Computed values

* HfN4Nb2V (P3m1): HSE06 density of states within about 0.4 eV of the Fermi energy 0.209 states/eV per atom
* Ca2Pt3Si4Ti (P-4m2), neutral Si_i, 30-atom host supercell: HSE06 density of states within about 0.4 eV of the Fermi energy 0.345 states/eV per atom
* Cu7Ni2 (P-62m): MS-PBEl density of states within about 0.4 eV of the Fermi energy 0.667 states/eV per atom
* CaNbPd6 (P4/mmm), neutral V_Pd (next to 2 Ca, 2 Nb and 8 Pd), 32-atom host supercell: PBEsol (remark: doubtful) density of states within about 0.4 eV of the Fermi energy 0.415 states/eV per atom
* NbS3SeW (P3m1): BEEF-vdW density of states within about 0.4 eV of the Fermi energy 0.407 states/eV per atom
* CrNTi (P4/nmm), neutral V_Cr, 24-atom host supercell: r2SCAN-L (remark: doubtful) density of states within about 0.4 eV of the Fermi energy 0.480 states/eV per atom, spin polarization near the Fermi level -3.01 %, total spin moment per cell 2.045 μB, largest local magnetic moment (spin contribution) 1.742 μB
* Mg2Ni3Si (R-3m), neutral Si-on-Ni antisite, 24-atom cell: SCAN density of states within about 0.4 eV of the Fermi energy 0.427 states/eV per atom
* Sc2CoAl4Ge2 (I4/mmm), In substituting for Ge, 1 in 8: r2SCAN density of states within about 0.4 eV of the Fermi energy 0.288 states/eV per atom
* O8W3 (P2/c), Nb_W (site 1 of 2), 1 out of 12: r2SCAN density of states within about 0.4 eV of the Fermi energy 0.391 states/eV per atom
* CoIn4Pd (P4/mmm): PBEsol density of states within about 0.4 eV of the Fermi energy 0.605 states/eV per atom, GH 33.73 GPa, E_Hill 90.60 GPa, elastic tensor component C11 138.5 GPa, elastic tensor component C12 74.87 GPa, elastic tensor component C13 74.67 GPa
* Ti4SnC2Se (P-6m2), neutral Se-on-Ti antisite (site 1 of 2), 32-atom cell: PBEsol density of states within about 0.4 eV of the Fermi energy 0.442 states/eV per atom
* PdTa2 (P4/nmm), neutral V_Ta (next to 1 Pd and 13 Ta), 24-atom host supercell: r2SCAN density of states within about 0.4 eV of the Fermi energy 0.750 states/eV per atom
* SbSc6Se5 (C2/m): r2SCAN+SOC density of states within about 0.4 eV of the Fermi energy 0.571 states/eV per atom
* cubic SiV3: r2SCAN+SOC density of states within about 0.4 eV of the Fermi energy 1.183 states/eV per atom
* ordered Zr0.875Ti0.125N (P4/mmm): PBEsol density of states within about 0.4 eV of the Fermi energy 0.334 states/eV per atom
* AuHf3N (R-3m): r2SCAN density of states within about 0.4 eV of the Fermi energy 0.519 states/eV per atom
* AlHf9In2 (P4/mmm), neutral H_i, 24-atom host supercell: PBEsol density of states within about 0.4 eV of the Fermi energy 0.753 states/eV per atom
* SbSc2Te (R-3m), Mo_Sc, 1 out of 14: r2SCAN density of states within about 0.4 eV of the Fermi energy 0.518 states/eV per atom
* Ge2Zr3 (P4/mbm), neutral V_Zr (4-fold site), 30-atom host supercell: r2SCAN density of states within about 0.4 eV of the Fermi energy 0.635 states/eV per atom
* O3-LiMoO2, neutral V_Li, 28-atom host supercell: r2SCAN (remark: doubtful: a reported test of magnetic order or of stability may not show what is said of it) density of states within about 0.4 eV of the Fermi energy 0.338 states/eV per atom
* MnSnSb2O8 (Cmmm), neutral O interstitial, 24-atom cell: PBEsol (remark: not the ground state) density of states within about 0.4 eV of the Fermi energy 0.167 states/eV per atom, spin polarization near the Fermi level 62.10 %, total spin moment per cell 9.362 μB, largest local magnetic moment (spin contribution) 3.836 μB
* Ga2Mg6Pt (P-62m), Cu_Pt, 25% Cu doping: r2SCAN+rVV10 density of states within about 0.4 eV of the Fermi energy 0.321 states/eV per atom
* Ba2Pt3AgSn4 (P-4m2), Cd substituting for Sn (site 1 of 3), 1 in 16: PBEsol density of states within about 0.4 eV of the Fermi energy 0.513 states/eV per atom
* Sc2Te (I4/mmm), neutral Sc_Te, 30-atom host supercell: r2SCAN density of states within about 0.4 eV of the Fermi energy 0.948 states/eV per atom
* AsCu3Pd4 (I4/mmm), P_As, 1 out of 4: PBEsol density of states within about 0.4 eV of the Fermi energy 0.425 states/eV per atom
* Pt4Sc5Sn (P4/mmm): PBEsol density of states within about 0.4 eV of the Fermi energy 0.677 states/eV per atom
* BaMg2AgGa (I4mm): HSE06 density of states within about 0.4 eV of the Fermi energy 0.542 states/eV per atom
* Ni: r2SCAN density of states within about 0.4 eV of the Fermi energy 1.191 states/eV per atom, spin polarization near the Fermi level -76.21 %, largest local magnetic moment (spin contribution) 0.825 μB [measured: ordered moment 0.6 μB (fcc, for Ni, 0 K, neutron diffraction)]
* Nb5Si3 (Fmmm), Li_Si (site 2 of 3), 1 out of 12: HSE06 density of states within about 0.4 eV of the Fermi energy 0.262 states/eV per atom
* AuBaP (P63/mmc), Sn_P, 12.5% Sn doping: rev-vdW-DF2 density of states within about 0.4 eV of the Fermi energy 0.229 states/eV per atom
* Ca4Cu (Cc): optB88-vdW density of states within about 0.4 eV of the Fermi energy 0.948 states/eV per atom
* K3TiNb2O9 (P-3m1), neutral K vacancy (site 2 of 2), 30-atom cell: r2SCAN density of states within about 0.4 eV of the Fermi energy 0.454 states/eV per atom